OH-terminated amorphous HfO2 (6.7 OH nm⁻²), reaction O-H* + HfCl4 → O-HfCl3* + HCl at a full inhibitor layer of (dimethylamino)trimethylsilane (bound by SiMe3(NMe2) + H* → SiC3H9* + C2H7N; 2.5 per nm²), less one molecule per cell,, cell footprint 1.19 nm², gas pressure set to 10 Pa by transition-state theory on optB88-vdW//r2SCAN+rVV10 (remark: not checked against measurements; from a constrained structure, not a true saddle; one patch of a glass that a learned potential made; the products lie above the transition state; with estimated vibrations) => Arrhenius activation energy of the reaction from the adsorbed state (250 °C) 1.34 eV, log10 of the rate constant of the reaction from the adsorbed state in s⁻¹ (250 °C) 0.2, log10 of the reaction probability per collision (250 °C) 0.0
gas-phase ion-pair formation e⁻ + SiCpF → SiCp⁺ + F⁻ + e⁻ by PBE0-D3(BJ)//ωB97X-D3(BJ) (remark: not checked against measurements) => thermochemical threshold energy at 0 K 7.89 eV
Pbcn-phase Hf0.5Zr0.5O2 with Lu substituting 6.25% of the cations, compensated by O vacancies at 1.56% of O sites, fully relaxed, single Hf15Zr15Lu2O63 SQS by r2SCAN+rVV10 => effective coordination number of O 2.9, mean bond length of O 2.091 Å
wet-etch step in which HBr in water breaks the Ge-S bond of the GeS2 cluster model GeH2(OH)-SGeH3, 3 additional explicit water molecules, 1 M preassociated etchant, direct pathway without adduct formation by ωB97M-V/SMD//B3LYP-D4 (remark: this method missed its lab check) => gas-phase electronic part of the Gibbs energy barrier at 25 °C -36.2 kJ/mol, continuum solvation part of the Gibbs energy barrier at 25 °C 70.4 kJ/mol, zero-point part of the Gibbs energy barrier at 25 °C -8.6 kJ/mol, thermal enthalpy part of the Gibbs energy barrier at 25 °C 4.9 kJ/mol, entropic (-TΔS) part of the Gibbs energy barrier at 25 °C 43.1 kJ/mol
bare W(110), reaction Ru(EtCp)2 → C14H17Ru* + H* (by C-H scission; Ru(EtCp)2 = bis(ethylcyclopentadienyl)ruthenium) at a full inhibitor layer of acetic acid (bound by AcOH → C2H3O2* + ½ H2; 7.4 per nm²), less one molecule per cell,, 1.48 nm² cell by r2SCAN+rVV10 => reacting C-H distance at the transition state 1.69 Å, reacting H-W distance at the transition state 1.78 Å, reacting C-W distance at the transition state 2.50 Å
gas-phase dissociative electron attachment e⁻ + TiCpCl3 → TiCl3⁻ + Cp by ωB97M-V//ωB97X-D3(BJ) (remark: not checked against measurements) => thermochemical threshold energy at 0 K 0.77 eV
amorphous mixed oxide of indium, gallium and zinc in the atomic proportions 2:2:1, In atom (bonded to 5 O at 1.98 to 2.29 Å), defect-free, melt-quenched sample 7 by HSE06 on r2SCAN geometries (remark: such values missed their lab check, which had only other elements; a learned potential made the glass) => quadrupole coupling C_Q of ¹¹⁵In -243 MHz
gaseous Rh(NH3), name: amminerhodium by r2SCAN-D4//ωB97X-D3(BJ) (remark: not checked against measurements) => vertical ionization energy 6.04 eV, adiabatic ionization energy 6.07 eV
the gas-phase dissociation SiMe2(nPr)⁺ → SiMe2 + nPr⁺ (rearranged) by ωB97M-V//ωB97X-D3(BJ) (remark: not checked against measurements) => dissociation energy at 0 K 3.64 eV
CCCH(O)O/Mo(321) by rev-vdW-DF2 => shortest bond from adsorbate C to surface Mo 2.04 Å, shortest bond from adsorbate O to surface Mo 2.16 Å, longest C-C bond length within the adsorbate 1.55 Å, C-H bond length within the adsorbate 1.10 Å, longest C-O bond length within the adsorbate 1.48 Å
α-cristobalite SiO2(101) with 4.9 single silanols per nm², band of the antisymmetric Si-C stretch of CH3 bonded to Si (mixed with the rock of CH3 bonded to Si; skeletal bend at Si bonded to two C, N and O; one mode per cell) at the reacting site after the step O-H* + SiMe2(NMe2)2 → O-SiMe2(NMe2)* + HNMe2, 1.6 nm² cell by PBEsol (remark: not checked against measurements; the product may have lower forms) => infrared intensity (per cell, field normal to the surface) 6.2 km/mol
silicon carbide (No. 186), glide on (10-10) with slip vector 1/3[-12-10], glide between the more closely spaced pair of atomic layers, 0.89 Å apart by LDA on r2SCAN geometries (remark: not checked against measurements) => unstable stacking fault energy (relaxed only along the normal) 4424 mJ/m²
molybdenum on the Ni sublattice at the Σ3 (112)[1-10] symmetric tilt grain boundary in NiAl with the CsCl structure, solute coverage 1.24 atoms/nm² by r2SCAN => shortest Mo-Al distance 2.51 Å, shortest Mo-Ni distance 2.83 Å, Bader charge of the Mo solute -2.52 e, expansion normal to the boundary, relative to the clean one 0.05 Å
clean Si(001)-(2×1), reaction Si3H8(g) → SiH(SiH3)2* + H* (dissociative adsorption; SiH(SiH3)2 goes to the Ge atom and H to the Si atom) at the two atoms of one dimer (bare Si and bare Ge), surface supercell of 2.36 nm² by transition-state theory on rev-vdW-DF2//r2SCAN+rVV10 (remark: r2SCAN+rVV10 missed its lab check on barriers) => log10 of the rate constant of crossing the barrier in s⁻¹ (from the adsorbed state, 800 °C) 9.9, log10 of the rate constant of crossing the barrier in s⁻¹ (from the adsorbed state, 1000 °C) 10.1
NiCl2(10-14) carrying one additional NiCl2 formula unit, reaction Ni* + pyridine(g) → Ni(py)* (py = pyridine) at the added Ni atom (originally bonded to 4 Cl), cell area 1.44 nm² by ωB97M-V//r2SCAN+rVV10 (remark: not checked against measurements) => reaction energy of the ligand's uptake -2.09 eV
dissociative attachment of a free electron to SiF2Br2 (gas phase, products SiF2Br⁻ and Br) by ωB97M-V//ωB97X-D3(BJ) (remark: not checked against measurements) => thermochemical threshold energy at 0 K 1.20 eV
amorphous mixed oxide of indium, gallium and zinc in the atomic proportions 4:2:3, O atom (bonded to 3 In and 1 Zn at 2.05 to 2.21 Å), defect-free, melt-quenched sample 1 by HSE06 on r2SCAN geometries (remark: such values missed their lab check; a learned potential made the glass) => quadrupole coupling C_Q of ¹⁷O 2.10 MHz
HfCl2(OH)⁻(g) → HfCl(OH)⁻(g) + Cl(g) by ωB97M-V//ωB97X-D3(BJ) (remark: not checked against measurements) => dissociation energy at 0 K 5.39 eV
pristine TiN(100), surface Ti atom (bonded to 5 N, and to F of the adsorbate; 0.1 Å above the adsorbate-free surface's top heavy atom) beside reacted HF (split into F (on Ti) and H (on Ti)), areal coverage of 0.86 per square nanometer by r2SCAN ΔSCF on r2SCAN+rVV10 geometries (remark: its lab check passed, but had no case like this; other products may be lower) => core-level Ti 2p3/2 binding-energy shift (relative to the substrate's own line) 0.93 eV, initial-state part of the Ti 2p3/2 shift (relative to the substrate's own line) 0.87 eV, final-state (screening) part of the Ti 2p3/2 shift (relative to the substrate's own line) 0.06 eV
isolated neutral Ne–Os atom pair, lowest-lying electronic state obtained by scalar-relativistic r2SCAN => energy of the next electron configuration found above the lowest (2.6 Å apart) 0.16 eV, energy of the next electron configuration found above the lowest (2.8 Å apart) 0.09 eV, energy of the next electron configuration found above the lowest (3 Å apart) 0.05 eV
the product complex of the gas-phase ligand exchange Ti(CH3)2Cp2 + AlH3 → TiH(CH3)Cp2 + AlH2(CH3), singlet by ωB97X-D3(BJ) => Al-C distance (bond that the reaction forms) 1.97 Å, Al-C Mayer bond order (bond that the reaction forms) 1.03
single Ru adatom at an A step (square microfacet) of Ru(0001) whose edge carries Cu in every third site by transition-state theory on RPBE with PBEsol's prefactor (remark: the same calculation in r2SCAN+rVV10 missed its lab check on barriers; the added element's arrangement is assumed; the prefactor is assumed, and may be tenfold off) => rate per path of descending the step by exchange (25 °C) 30000 s⁻¹, rate per path of descending the step by exchange (100 °C) 1.2e+06 s⁻¹, rate per path of descending the step by exchange (250 °C) 8.6e+07 s⁻¹, rate per path of descending the step by exchange (400 °C) 9.1e+08 s⁻¹
C_Nb in NbSi2(10-12) (Si-terminated, site depth 4.1 Å), structural relaxation displaces carbon from the site by r2SCAN+rVV10 on rescaled rev-vdW-DF2 geometries (remark: the same calculation in rev-vdW-DF2 missed its lab check on pure metals) => substitution energy (C taken from gaseous CH4 minus 2 H2, Nb returned to solid Nb) 7.41 eV
amorphous In-Ga oxide (In:Ga = 1:2), metal atom (of those within 4 Å) whose 1s level changes most at interstitial H (charge +1) by r2SCAN ΔSCF (remark: not checked against measurements; a learned potential made the glass; without the cell's charged background, about 0.2 eV higher per unit of positive charge; some sites include a lasting rearrangement of the glass) => core-level Ga 2p binding-energy shift (relative to its element's mean in the defect-free film, mean over 7 sites where that is Ga) 0.18 eV, core-level Ga 2p binding-energy shift (relative to its element's mean in the defect-free film, lowest of 7 sites where that is Ga) -0.15 eV, core-level Ga 2p binding-energy shift (relative to its element's mean in the defect-free film, highest of 7 sites where that is Ga) 0.43 eV
gas-phase dissociative ionization e⁻ + GeH2(vinyl) → GeH(vinyl)⁺ (rearranged) + H + 2 e⁻ by r2SCAN-D4//ωB97X-D3(BJ) (remark: not checked against measurements) => thermochemical threshold energy at 0 K 9.70 eV
alpha-bismuth telluride, interstitial Al atom (Al_i) by DD-RSH-CAM (remark: a lower state may be missing; this method missed its lab check) => highest stable charge 3 e, lowest stable charge 0.00 e
ZrO2 in the polar orthorhombic phase (space group Pca2_1, No. 29) with uncompensated V_O on 3.12% of O sites, epitaxial (001) film, in-plane biaxial strain of -2%, Zr32O62 supercell by PBEsol (remark: not checked against measurements) => lattice constant a 5.149 Å, lattice constant b 4.951 Å, lattice constant c 5.125 Å
an adatom of S on free-standing monolayer h-BN by dielectric-dependent range-separated hybrid r2SCAN (remark: the conduction band edge is a weakly bound state; such values missed their lab check) => transition level below conduction band (+1/0) 6.69 eV, transition level below conduction band (0/-1) 2.90 eV
gaseous SbCl2Br, name: bromodichloroantimony by ωB97X-D3(BJ) => Hirshfeld charge on the Sb atom 0.47 e, Hirshfeld charge on each Cl atom -0.17 e, Hirshfeld charge on the Br atom -0.14 e
Ba- and O-deficient BaTiO3 perovskite (1 V_Ba and 1 V_O in 8 formula units), stress-free monoclinic Cm phase, most stable ordering found, pseudocubic frame with a ≤ b ≤ c by r2SCAN+rVV10 (remark: not checked against measurements) => lattice constant a 3.949 Å, lattice constant b 3.949 Å, lattice constant c 4.093 Å, volume per formula unit 63.83 Å³, mean bond angle at the anions that join octahedra 170.2 degrees, largest deviation of a cell angle from 90° 0.2 degrees
Ba-alloyed SrTiO3 perovskite with 3 Ba on the Sr sublattice per 4 formula units, lowest arrangement found, (001) film at +1% biaxial strain, space group Pmm2 by r2SCAN+rVV10 (remark: not checked against measurements; for one orientation of the dopants) => largest displacement of O from its ideal site 0.05 Å
cristobalite-like germanium diselenide (No. 122), Ga substituting for Ge (Ga_Ge), dopant-favourable growth limit, (Δμ_Ga, Δμ_Ge) = (-1.74, -0.9) eV with respect to the elements by r2SCAN+rVV10 with HSE06 band edges (remark: not checked against measurements) => formation energy with Fermi level at valence band top (charge +1) 0.81 eV, formation energy with Fermi level at valence band top (charge -1) 1.27 eV, formation energy with Fermi level in mid gap 0.08 eV